Simulation summary

When FeCo₂NiB₄ (space group Pm) is calculated with PET-OMat-S (machine-learned potential), the lowest optical phonon frequency at Γ (imaginary shown as negative) is 187.1 cm-1.